DFT results

crystal & symmetry & functional & volume per atom [Å³/atom] \\
\hline
TaCrPt$_6$ & P$\bar{6}$m2 & GGA-PBEsol & 15.0 \\